DFT results

r²SCAN run on Ta3Sb [Pm-3n] finished: principal plasma energy ratio ħω_p,mid/ħω_p,max = 1, solar absorptance of a flat surface = 43 %, light transmittance τ_v of a layer of thickness 10 nm under daylight illumination = 18 %, −ε′/ε″ (633 nm) = 0.00, reflectivity R(λ = 633 nm) = 55 %, polarization contrast in reflectance at 633 nm = 0 points
r²SCAN run on monoclinic La5Os2O12 [C2/m, no. 12] finished: largest site-resolved magnetic moment = 0.69 μB, saturation magnetization = 0.00 T, energy gain of the FM state over the most stable alternative spin configuration = -36 meV per magnetic atom